[DFT-HSE06] stannite Cu2HgSiTe4 (I-42m, tetragonal): theoretical band gap = 0.9 eV
[HSE03] cubic RhPS (P213, cubic): theoretical band gap = 2.1 eV
[DFT-HSE06] tetragonal Ta5W4Ru (P4/mmm, tetragonal), (110) facet, t_film = 6.8 Å: theoretical band gap = 0.0 eV
[DFT-HSE06] rhombohedral RbLuPo2 (R-3m, rhombohedral): theoretical band gap = 1.8 eV
[DFT-r2SCAN] orthorhombic ordered Rb0.5K0.5C (Pnma, orthorhombic): theoretical band gap = 4.1 eV
[DFT-PBEsol] TaNb8 (I4/mmm), (100) surface, 19.6 Å film: theoretical band gap = 0.0 eV
[DFT-HSE06] orthorhombic NaLi2Lu3Rh3Sb3 (Imm2, orthorhombic): theoretical band gap = 0.8 eV
[r2SCAN0] orthorhombic Mg2Pb3Se3Te2 (Imm2, orthorhombic): theoretical band gap = 2.1 eV
[r2SCAN+rVV10] trigonal SrCaCu2P2 (P-3m1, trigonal): theoretical band gap = 0.0 eV
[DFT-HSE06] monoclinic CaTl2Br4 (C2/m, monoclinic): theoretical band gap = 4.2 eV
[r2SCAN+D3(BJ)+SOC] tetragonal Ba2InO3Cl (P4/nmm, tetragonal), (100) facet, t_film = 10.5 Å: theoretical band gap = 2.1 eV
[DFT-PBEsol] rhombohedral V2CS (R-3m, rhombohedral): theoretical band gap = 0.0 eV
[DFT-HSE06] tetragonal MgAg2TiSe4 (I-4, tetragonal): theoretical band gap = 2.0 eV
[DFT-HSE06] Ba2CuO3 (Immm): theoretical band gap = 0.0 eV
[DFT-HSE06] Sc6MnAs2, (10-10)-cut slab, film thickness ~12 Å, plane indexed on the ordered lattice, Ti replacing the outermost Sc atoms: theoretical band gap = 0.0 eV
[DFT (LDA)] NbPd2 (Fmmm): theoretical band gap = 0.0 eV
[HSE06+D3(BJ)] hexagonal zirconium(IV) telluride (P63mc, hexagonal), two-dimensional (2D) nanosheet, 1-layer slab: theoretical band gap = 0.0 eV
[DFT-HSE06] cubic ordered ZnS0.25Te0.75 (P-43m, cubic): theoretical band gap = 2.0 eV
[DFT-PBEsol] monoclinic Zr2Te (C2/m, monoclinic), (100) facet, t_film = 15.2 Å: theoretical band gap = 0.0 eV
[HSE12] trigonal Ga3N2P (P3m1, trigonal), (11-20) facet, t_film = 5.1 Å: theoretical band gap = 2.0 eV
[HSEsol] cubic NiSbTe (P213, cubic): theoretical band gap = 0.0 eV
[HSE12s] tetragonal Sm2CrMoO8 (I-4m2, tetragonal): theoretical band gap = 0.0 eV
[DFT-HSE06] rhombohedral Ca2NiCu (R3m, rhombohedral): theoretical band gap = 0.0 eV
[DFT-PBEsol] monoclinic Ba4PI5 (C2/m, monoclinic), (010) facet, t_film = 9.7 Å: theoretical band gap = 1.6 eV
[N12] tetragonal Rh5CoAl4 (P4/mmm, tetragonal), (110) facet, t_film = 4.2 Å: theoretical band gap = 0.0 eV
[DFT-PBEsol] hexagonal CaPtAl (P-62m, hexagonal), (10-10) facet, t_film = 11.8 Å: theoretical band gap = 0.0 eV
[DFT-HSE06] tetragonal Y4Sc3 (I4/mmm, tetragonal), (101) facet, t_film = 3.4 Å: theoretical band gap = 0.0 eV
[DFT-HSE06] TiTa4W5 (P4/mmm), (110) surface, 6.8 Å film: theoretical band gap = 0.0 eV
[HSEsol] tetragonal Pb4SnSe2Te3 (I4mm, tetragonal), (100) facet, t_film = 6.7 Å: theoretical band gap = 0.5 eV
[DFT-HSE06] La3Ga2Ge4, (001) film, about 8 Å thick (on the ordered crystal's own axes): theoretical band gap = 0.0 eV
[DFT-HSE06] orthorhombic WVO4 (Pbcn, orthorhombic), (010) facet, t_film = 11.0 Å (remark: not the ground state): theoretical band gap = 1.1 eV
[HSEsol] rocksalt plutonium antimonide, (001) facet, t_film = 6.2 Å: theoretical band gap = 0.0 eV